DFT results

Q: What does DFT-PBEsol give for Ni substituting for Cr (next to 8 Cr) in V3Cr5 in Im-3m (1 in 20)?
A: The DOS near E$_{F}$ (about ±0.4 eV) is 0.803 states/eV per atom.

Task: estimate the optB86b-vdW result for a germanium-on-platinum substitution (GePt) in 1T-PtSe$_{2}$ (sublattice concentration 1/9).
Answer: DOS near E$_{F}$ (about ±0.4 eV) 0.196 states/eV per atom

Task: estimate the MGGAC result for hexagonal As1 Fe1 Ta1 in P$\bar{6}$2m.
Answer: DOS near E$_{F}$ (about ±0.4 eV) 0.611 states/eV per atom, spin polarization around the Fermi energy -10.16 % and maximum local spin moment 1.920 μ_B

Q: What does DFT-PBEsol give for an arsenic-on-silicon substitution (AsSi) in orthorhombic Ge2 Si1 Ti5 in Fmmm (sublattice concentration 1/4)?
A: The DOS near E$_{F}$ (about ±0.4 eV) is 1.024 states/eV per atom.

Task: estimate the DFT (LDA) result for a neutral nickel vacancy defect (VNi) (site 2 of 2) in trigonal Ag1 In5 Ni2 Pd2 in P3m1 (supercell of 30 atoms).
Answer: DOS near E$_{F}$ (about ±0.4 eV) 0.432 states/eV per atom

Task: estimate the DFT-r2SCAN result for a neutral Cr vacancy (site 2 of 2) in Cr2Ti2NbN5 in I4mm (50-atom cell) (remark: not the ground state).
Answer: DOS near E$_{F}$ (about ±0.4 eV) 0.308 states/eV per atom, spin polarization around the Fermi energy -7.68 % and maximum local spin moment 2.524 μ_B

Q: What does SG4 give for orthorhombic Au4 Ba2 Sb1 Sn3 in C222?
A: The DOS near E$_{F}$ (about ±0.4 eV) is 0.450 states/eV per atom.

Q: What does DFT-r2SCAN give for a neutral molybdenum vacancy defect (VMo) in orthorhombic B2 Mo1 Sc1 in Amm2 (supercell of 28 atoms)?
A: The DOS near E$_{F}$ (about ±0.4 eV) is 0.472 states/eV per atom.

Task: estimate the OFR2 result for a germanium-on-arsenic substitution (GeAs) in orthorhombic As1 Ba2 in Pnma (sublattice concentration 1/8).
Answer: DOS near E$_{F}$ (about ±0.4 eV) 0.750 states/eV per atom

Task: estimate the mBEEF result for a phosphorus-on-sulfur substitution (PS) (site 3 of 3) in monoclinic S2 Se2 Sn1 Ti1 in Cm (sublattice concentration 1/12).
Answer: DOS near E$_{F}$ (about ±0.4 eV) 0.272 states/eV per atom

Task: estimate the SG4 result for La2ZnO2 in I4/mmm.
Answer: DOS near E$_{F}$ (about ±0.4 eV) 0.570 states/eV per atom

Q: What does DFT-r2SCAN give for Hf$_{2}$InC MAX phase?
A: The DOS near E$_{F}$ (about ±0.4 eV) is 0.239 states/eV per atom.

Q: What does BLYP give for a neutral rhodium vacancy defect (VRh) (next to 6 Ga and 3 Mg) in trigonal Ga1 Mg1 Rh1 in P31m (supercell of 27 atoms)?
A: The DOS near E$_{F}$ (about ±0.4 eV) is 0.391 states/eV per atom.

Q: What does DFT-PBEsol give for a neutral zirconium vacancy defect (VZr) (next to 12 Co and 4 Zr) in monoclinic Co8 Ni1 Zr3 in Cm (supercell of 36 atoms) (remark: doubtful: it relaxed to a cell whose proportions differ from the given one's by over 8%)?
A: The DOS near E$_{F}$ (about ±0.4 eV) is 1.354 states/eV per atom, the spin polarization around the Fermi energy is -47.54 %, the total spin moment m$_{s}$ of the cell is 22.57 μ_B and the maximum local spin moment is 1.207 μ_B.

Q: What does DFT-r2SCAN give for a neutral gallium-on-chromium antisite defect (GaCr) in orthorhombic Cr2 Ga1 S8 Ti2 in Imm2 (supercell of 26 atoms)?
A: The DOS near E$_{F}$ (about ±0.4 eV) is 0.115 states/eV per atom, the spin polarization around the Fermi energy is 59.86 %, the total spin moment m$_{s}$ of the cell is 10.92 μ_B and the maximum local spin moment is 2.800 μ_B.

Task: estimate the DFT-HSE06 result for neutral interstitial oxygen ($\mathrm{O_{i}}$) in cubic Li3 Tl1 in Fm$\bar{3}$m (supercell of 32 atoms).
Answer: DOS near E$_{F}$ (about ±0.4 eV) 0.312 states/eV per atom

Task: estimate the r²SCAN+SOC result for orthorhombic Hf1 Ti4 W1 in Cmmm.
Answer: DOS near E$_{F}$ (about ±0.4 eV) 1.284 states/eV per atom and excess enthalpy over a mechanical mixture of Cmmm Ti$_{5}$W and Cmmm Hf$_{5}$W 1.467 meV/atom

Task: estimate the DFT-HSE06 result for a neutral iridium vacancy defect (VIr) in rhombohedral Ir3 Y2 Zn1 in R$\bar{3}$m (supercell of 24 atoms).
Answer: DOS near E$_{F}$ (about ±0.4 eV) 0.474 states/eV per atom

Q: What does DFT-PBEsol give for tetragonal Ge4 In1 La4 Sn1 in P4/m?
A: The DOS near E$_{F}$ (about ±0.4 eV) is 0.455 states/eV per atom.

Task: estimate the r²SCAN+D3(BJ) result for a germanium-on-tantalum substitution (GeTa) (site 2 of 2) in 6R-TaS$_{2}$ (sublattice concentration 1/8).
Answer: DOS near E$_{F}$ (about ±0.4 eV) 0.381 states/eV per atom

Task: estimate the BEEF-vdW result for a cadmium-on-gold substitution (CdAu) in trigonal Au1 Y3 Zn2 in P$\bar{3}$m1 (sublattice concentration 1/6).
Answer: DOS near E$_{F}$ (about ±0.4 eV) 0.881 states/eV per atom

Q: What does DFT-HSE06 give for a neutral indium-on-zinc antisite defect (InZn) in hexagonal Ag3 In1 Zn3 in P6$_{3}$/m (supercell of 28 atoms)?
A: The DOS near E$_{F}$ (about ±0.4 eV) is 0.202 states/eV per atom.

Task: estimate the HSE12s result for a neutral copper-on-palladium antisite defect (CuPd) (site 2 of 2) in orthorhombic Cu3 Pd3 Sn2 in Pmm2 (supercell of 32 atoms).
Answer: DOS near E$_{F}$ (about ±0.4 eV) 0.270 states/eV per atom

Q: What does TM give for neutral interstitial aluminum ($\mathrm{Al_{i}}$) in rhombohedral Al1 Hf2 N1 in R$\bar{3}$m (supercell of 28 atoms)?
A: The DOS near E$_{F}$ (about ±0.4 eV) is 0.432 states/eV per atom.